DFT results

Q: What does PBEsol+U give for BiCu2NdO2Se2 [P4mm, No. 99]?
A: The net magnetic moment μ is 0.4 μ_B/atom.

Task: estimate the GGA-PBEsol result for VFe2Sn3 intermetallic [Cmmm, No. 65].
Answer: net magnetic moment μ 0.7 μ_B/atom